Calculated properties

We ran r²SCAN on the Mg_Zn-Fᵢ associate in monoclinic InGaZnO₄ (space group P2/m, monoclinic) (cation-ordered cell, M = 2 μB at charge +1, M = 1 μB at charge 0, metastable structure in charge state 0) (remark: the same atoms are lower as another defect; the spin is unsure; one charge would lose its carrier to a band; such energies were too low in their lab check) and found that its photon energy of vertical emission on electron capture at charge +1, if radiative is 1.57 eV and its vertical absorption energy for exciting a valence band electron to the defect at charge +1 is 0.22 eV.
We ran a mean-field microkinetic model on optB88-vdW//rev-vdW-DF2 (worse than guessing on published processes) on thermal ALD of Ru on Ru(0001) from [RuCl2(CO)3]2, then AlH3(N(CH3)3) (doses: 10 Pa for 2 s then 100 Pa for 10 s, with 5 s purges) (remark: this model missed its lab check; the model has no sink for the precursor's carbon, so any that stays limits growth; some by-products' volatility is assumed; saturation is unsure, as dense layers rebuild the surface; unlimited, CVD-like growth from an endless supply of gas, off the film's composition, with solid C favoured; the co-reactant alone keeps depositing its own metal) and found that its net GPC (Ru, 300 °C) is 41 atoms/nm² and its net GPC (Ru, 400 °C) is 41 atoms/nm².
When the 6-cation-layer rutile (P42/mnm) TiO₂(110) slab in vacuum (2×1 in-plane supercell, bare slab, 2 Ga replacing Ti plus 1 O vacancy in a 38 Å² cell, dopants in the film's middle layers) is calculated with r2SCAN+rVV10 (remark: not checked against measurements), the average effective coordination number (ECN) of gallium atoms is 4.8, the ⟨d_bond⟩ of Ga is 1.897 Å, the average Bader charge on the gallium atoms is 1.96 e, the minimum Ga–Ga separation is 2.65 Å, the min. V_O–Ga spacing is 2.19 Å and the average change in the vectors between bonded atoms far from any dopant is 0.02 Å.
We ran r2SCAN+rVV10 on the band of the bend of CH bonded to two C and Ru (mixed with the wag of CH2 bonded to two C; the 2nd highest in wavenumber of 8 such; one mode per cell) at the reacting site after the step Ru(chd)(CO)3 → Ru(chd)(CO)2* + CO (chd = 1,3-cyclohexadiene) on (101) surface of α-cristobalite SiO₂ with 4.9 Q³ silanols/nm² (lateral cell size 1.6 nm²) (remark: the product may have lower forms) and found that its share of the assigned vibration in the band is 58 %.
When In in place of one Sc atom 2.6 Å below the Sc-terminated ScSi(010) surface (axes c < a < b) is calculated with RPBE on rescaled rev-vdW-DF2 geometries (remark: the same calculation in rev-vdW-DF2 missed its lab check on pure metals; run without spin, though it may be magnetic), the ΔE_sub (In from InH₃(g) − 3/2 H₂(g), Sc to Sc(s)) is 1.06 eV and the segregation energy relative to the equivalent site 4.8 Å below the surface (negative if this site is favored) is -0.01 eV.
When the Mg_Hf-Sc_Hf associate in ordered Hf₀.₅Zr₀.₅O₂ (space group Pc, monoclinic) (polar orthorhombic phase, Hf and Zr in alternate (001) planes, charge -1, atom: Sc with 7 O at 2.10 to 2.37 Å, part of the defect) is calculated with HSE06 ΔSCF on r2SCAN geometries (remark: such values missed their lab check, which had only other elements), the Sc 2p core-level shift with respect to Sc_Hf in the -1 charge state is 0.06 eV.
We ran r2SCAN+rVV10//rev-vdW-DF2 on SiCl₄ on the Si-terminated PtSi(011) surface (axes b < a < c) with a precoverage of 5.1 Cl per nm² (simulation cell of 1.58 nm² in the surface plane) (remark: the same calculation in rev-vdW-DF2 missed its lab check on clean surfaces) and found that its adsorption energy E_ads (negative = bound) is -0.29 eV and its shift in adsorption energy vs. the clean surface (positive if weaker) is 0.14 eV.
When the gas-phase dissociative ionization e⁻ + Sc(SMe)3 → Sc(SMe)2⁺ + SMe + 2 e⁻ is calculated with ωB97M-V//ωB97X-D3(BJ) (remark: not checked against measurements), the thermochemical onset at 0 K is 9.77 eV.
When gaseous SiMe3Br (name: bromotrimethylsilane) is calculated with G0W0@ωB97X-D3(BJ)//ωB97X-D3(BJ) (remark: not checked against measurements), the binding energy of occupied level 8, counted from the highest, with levels of like energy grouped is 22.4 eV, the binding energy of occupied level 9, counted from the highest, with levels of like energy grouped is 23.1 eV and the binding energy of occupied level 10, counted from the highest, with levels of like energy grouped is 23.8 eV.
We ran HSE06 on the Bi_W defect in monoclinic WO₃ (space group P2₁/c, monoclinic) (remark: not checked against measurements) and found that its most positive stable charge is 3 e and its lowest thermodynamically stable charge state is -3 e.
When the reaction 1/2 I2(g) → I(surface) on Au(100) + 8.9 I/nm² (adsorbed on the bare surface) (lateral cell area of 1.34 nm²) is calculated with rev-vdW-DF2//r2SCAN+rVV10 (remark: r2SCAN+rVV10 missed its lab check; a rebuilt layer, which a real surface needn't reach), the integral reaction energy at this coverage, averaged from zero coverage is -0.84 eV and the average reaction energy from 5.9 per nm² to this coverage is -0.11 eV.
We ran HSE06 on Mg on Hf's site next to N on O's site in monoclinic HfO2 (space group P21/c) (charge 0, spin 1/2, on the O site with 3 Hf at a mean 2.08 Å, about C1 symmetry, nucleus: O with 3 Hf at 2.03 to 2.12 Å, 2.63 Å from the atom with the most spin) and found that its p-projected spin magnetization within the atom's PAW sphere is 0.030 electrons.